Rb3LiAg2BiSb [Pm] | HSE06 hybrid DFT | computed band-gap energy: 1.19 eV
GaAl2AsSb2 [I-4m2] | HSE06 hybrid DFT | computed direct gap Eg,dir: 1.079 eV
Ti5Al2C2N [No. 166], neutral oxygen at an interstitial site, cell size N_atoms = 40 | r2SCAN meta-GGA | maximum displacement of a host atom from its unrelaxed position: 0.125 Å
Co3Al4 [No. 166], (10-11) surface, 3.4 Å slab | optB86b-vdW+SOC (remark: doubtful: it includes the strain energy of another functional's geometry) | γ_surf: 2.31 J m⁻²
PtNi3 [No. 65], neutral nickel on the platinum site, cell size N_atoms = 32 | r²SCAN+rVV10 | average DOS within approximately ±0.4 eV of the Fermi level: 1.099 states/eV per atom | spin polarization P close to the Fermi level: -72.87 % | cell spin magnetic moment: 22.6 μB | maximum local spin moment: 0.875 μB
TiPtNiZn [No. 119], (100) surface, 3.8 Å slab | rMS-RPBEl (remark: doubtful) | electron work function: 4.37 eV
CuZrI6 [No. 5], neutral zirconium vacancy defect, 32-atom supercell, referenced to the pure elements | r²SCAN+rVV10 (remark: doubtful: it includes the strain energy of another functional's geometry) | E_form: 7.15 eV
IrP2 [P21/c], (010) surface, 5.8 Å film | GGA-PBEsol | computed direct gap Eg,dir: 0.748 eV
Sc2Pt5Zn, (100)-cut slab, roughly 8 angstroms thick, using the ordered phase's crystallographic axes, outermost platinum atoms replaced by palladium | GGA-PBEsol | mean NN distance: 2.628 Å | thickness d from the bottommost to the topmost atom: 7.589 Å | first-neighbor distance from a substitutional site to the film's host atoms: 2.566 Å
VPd6In [No. 123], molybdenum atom occupying a vanadium lattice site, on 1 of 4 sublattice sites | r2SCAN meta-GGA | length of lattice vector a: 3.941 Å | lattice constant c: 7.912 Å | mean dopant–neighbour distance over the 12 closest atoms: 2.736 Å | volumetric strain based on volume per atom: 0.486 %
Sr4HfCoO8 [No. 65], neutral oxygen vacancy defect (next to 1 Hf), 28-atom supercell, referenced to the pure elements | r2SCAN meta-GGA (remark: doubtful) | E_form: 4.91 eV
ScAu8Ga2 [No. 12], (001) surface, 13.0 Å slab | HSE06 hybrid DFT | average DOS within approximately ±0.2 eV of the Fermi level: 0.271 states/eV per atom